Q: What does r2SCAN+rVV10 and r2SCAN give for MgHgSe2 [Pmn21]?
A: The elastic modulus c11 is 73.3 GPa, the elastic modulus c12 is 44.8 GPa, the elastic modulus c13 is 39.2 GPa, the elastic modulus c22 is 67.8 GPa, the elastic modulus c23 is 35.0 GPa and the elastic modulus c33 is 81.8 GPa.

Q: What does r2SCAN+rVV10 and r2SCAN give for LaCa₃As₃ [P2₁3]?
A: The elastic modulus c11 is 111 GPa, the elastic modulus c12 is 24.1 GPa and the elastic modulus c44 is 27.0 GPa.

Task: estimate the r2SCAN+U+rVV10 and HSE06 result for rubidium manganese tribromide [P6₃cm].
Answer: elastic modulus c11 34.1 GPa, elastic modulus c12 12.5 GPa, elastic modulus c13 11.2 GPa, elastic modulus c33 33.4 GPa and elastic modulus c44 3.1 GPa

Task: estimate the r2SCAN+rVV10 and r2SCAN result for InAgSeS [Cc].
Answer: elastic modulus c44 18.8 GPa, elastic modulus c55 18.5 GPa, elastic modulus c66 7.6 GPa, elastic modulus c15 -4.0 GPa, elastic modulus c25 -0.4 GPa and elastic modulus c35 -3.4 GPa

Task: estimate the r2SCAN+rVV10 and r2SCAN result for PrKSiS₄ [P2₁].
Answer: elastic modulus c11 64.7 GPa, elastic modulus c12 15.1 GPa, elastic modulus c13 15.8 GPa, elastic modulus c22 57.1 GPa, elastic modulus c23 10.3 GPa and elastic modulus c33 42.2 GPa

Task: estimate the r2SCAN+rVV10 and r2SCAN result for KAsSe₂ [Cc].
Answer: elastic modulus c46 0.8 GPa

Task: estimate the r2SCAN and HSE06 result for CrGeON [Pmc2₁].
Answer: elastic modulus c11 245 GPa, elastic modulus c12 31.2 GPa, elastic modulus c13 2.2 GPa, elastic modulus c22 60.2 GPa, elastic modulus c23 -1.4 GPa and elastic modulus c33 84.5 GPa

Q: What does r2SCAN meta-GGA give for ordered Ga₀.₂₅Al₀.₇₅N [Pm]?
A: The elastic modulus c46 is -1.5 GPa.

Q: What does r2SCAN meta-GGA give for zinc monoxide [P6₃mc]?
A: The elastic modulus c11 is 210 GPa, the elastic modulus c12 is 133 GPa, the elastic modulus c13 is 110 GPa, the elastic modulus c33 is 231 GPa and the elastic modulus c44 is 36.4 GPa.

Task: estimate the r2SCAN and PBEsol+U result for VTiMnSe₂S₂ [Cm].
Answer: elastic modulus c46 -7.9 GPa

Task: estimate the r2SCAN+rVV10 and r2SCAN result for AsOF [Cc].
Answer: elastic modulus c46 0.1 GPa

Task: estimate the r2SCAN meta-GGA result for MgSrSi₂P₄ [I4̄].
Answer: elastic modulus c11 143 GPa, elastic modulus c12 56.5 GPa, elastic modulus c13 46.3 GPa, elastic modulus c33 51.3 GPa, elastic modulus c44 36.1 GPa and elastic modulus c66 21.8 GPa

Q: What does r2SCAN+rVV10 and r2SCAN give for AuAgBaGeS₄ [C2]?
A: The elastic modulus c46 is -4.1 GPa.

Task: estimate the r2SCAN meta-GGA result for beryllium monosulfide [R3m].
Answer: elastic modulus c11 200 GPa, elastic modulus c12 53.4 GPa, elastic modulus c13 39.1 GPa, elastic modulus c33 215 GPa, elastic modulus c44 62.3 GPa and elastic modulus c14 13.8 GPa

Task: estimate the r2SCAN+rVV10 and r2SCAN result for selenium disulphide [C2].
Answer: elastic modulus c46 3.4 GPa

Task: estimate the r2SCAN meta-GGA result for alpha-lithium aluminum hexafluoride.
Answer: elastic modulus c11 101 GPa, elastic modulus c12 42.6 GPa, elastic modulus c13 32.7 GPa, elastic modulus c22 124 GPa, elastic modulus c23 45.7 GPa and elastic modulus c33 147 GPa

Task: estimate the r2SCAN+rVV10 and r2SCAN result for hafnium pentatelluride [Cm].
Answer: elastic modulus c44 11.6 GPa, elastic modulus c55 4.6 GPa, elastic modulus c66 28.2 GPa, elastic modulus c15 1.4 GPa, elastic modulus c25 0.1 GPa and elastic modulus c35 1.0 GPa

Q: What does r2SCAN meta-GGA give for neodymium oxytungstate [P2₁2₁2₁]?
A: The elastic modulus c44 is 51.4 GPa, the elastic modulus c55 is 57.3 GPa and the elastic modulus c66 is 65.6 GPa.

Task: estimate the r2SCAN+rVV10 and r2SCAN result for chromic anhydride [Ama2].
Answer: elastic modulus c44 2.8 GPa, elastic modulus c55 8.0 GPa and elastic modulus c66 12.9 GPa

Task: estimate the r2SCAN meta-GGA result for lithium hydrogen selenite [P2₁2₁2₁].
Answer: elastic modulus c44 12.6 GPa, elastic modulus c55 14.7 GPa and elastic modulus c66 10.7 GPa

Task: estimate the r2SCAN meta-GGA result for Ba2SnOF6 [Cc].
Answer: elastic modulus c44 30.7 GPa, elastic modulus c55 31.6 GPa, elastic modulus c66 30.1 GPa, elastic modulus c15 -16.0 GPa, elastic modulus c25 6.4 GPa and elastic modulus c35 -17.1 GPa

Q: What does r2SCAN meta-GGA give for half-Heusler YPdSb [F-43m]?
A: The elastic modulus c11 is 154 GPa, the elastic modulus c12 is 66.6 GPa and the elastic modulus c44 is 50.4 GPa.

Q: What does r2SCAN+U and HSE06 give for VAl₂GaO₆ [R3]?
A: The elastic modulus c11 is 427 GPa, the elastic modulus c12 is 191 GPa, the elastic modulus c13 is 133 GPa, the elastic modulus c33 is 395 GPa, the elastic modulus c44 is 106 GPa and the elastic modulus c14 is 15.0 GPa.

Task: estimate the r2SCAN+rVV10 and PBEsol+U result for Fe₂BaSe₃ [Pm].
Answer: elastic modulus c46 3.5 GPa